Calculated properties

Formula & Case & Method & Remark & Result \\
\hline
gas-phase dissociative electron attachment e⁻ + LaCp2H → LaCp2⁻ + H & - & PBE0-D3(BJ)//ωB97X-D3(BJ) & not checked against measurements; a ground state's spin is unsure & Eth (thermochemical, 0 K) 2.29 eV \\
antipolar orthorhombic (Pbca) ZrO₂ doped with 12.5 cat.% Sc, charge-compensated by oxygen vacancies on 3.12% of the O sites & 0% biaxial strain relative to the polar phase's (111) plane, lowest-energy orientation for this phase, one Zr₂₈Sc₄O₆₂ SQS cell & r2SCAN+rVV10 & - & volume per cation site 33.65 Å³; mean biaxial stress (tension positive) 0.3 GPa \\
amorphous In-Ga-Zn oxide (In:Ga:Zn = 4:2:3) & O atom (bonded to 4 In; to 3 In without the defect; 3.90 Å from the defect) at an O vacancy with one H 2.2 Å away (charge -1; as H on metal; the missing O was bonded to 2 In and 2 Ga; the metals nearest to the vacant site are In at 1.5 Å, Zn at 1.7 Å, In at 2.3 Å, Ga at 2.8 Å and Ga at 3.7 Å) & r2SCAN meta-GGA & not checked against measurements; a learned potential made the glass; metals trap two of the electrons, and in HSE06 such forms are almost never as stable as charge +1; without the cell's charged background, about 0.2 eV higher per unit of positive charge; with the core hole its sign may differ & initial-state oxygen 1s core-electron binding energy minus its mean value in the film without defects 0.00 eV; O 1s binding energy shift in the initial-state approximation, relative to the same atom without the defect 0.08 eV \\
the reaction Rh(acac)(cod)* → Rh(cyclo[CCH2CH2CHCHCH2CH2CH])(acac)* + H* on Rh(211) precovered with 4.5 Si per nm² & 1.78 nm² cell, acac: acetylacetonate, cod: 1,5-cyclooctadiene & harmonic transition-state theory on r2SCAN+rVV10//rev-vdW-DF2 & the same calculation in rev-vdW-DF2 missed its lab check on clean surfaces' barriers; the slab's lower magnetic state isn't used; may be too fast, as any rise to the separated fragments isn't counted & log10(kf/s⁻¹) at 200 °C 8.3; log10(kf/s⁻¹) at 300 °C 9.2; log10(kf/s⁻¹) at 400 °C 9.8; log10 of the reactive uptake coefficient per gas-surface collision at T = 300 °C 0.0 \\